DFT results

Al2Mn3Si3O12 (Ia-3d) / harmonic phonons (r2SCAN+U, with PBEsol+U's Born charges) / softest zone-centre optic mode frequency (r²SCAN+U, negative when imaginary): 103 1/cm / average phonon frequency (r2SCAN+U): 463 1/cm / r2SCAN+U ZPE: 86.1 meV atom⁻¹ / highest lattice vibrational frequency from r2SCAN with a Hubbard U correction: 1030 1/cm / RMS displacement of O along one axis at 0 K (r2SCAN+U): 0.0519 Å / ⟨F⟩_O (r2SCAN+U): 304 N/m
NaSr3NbO6 (R-3c) / HSE / calculated band gap: 5.0 eV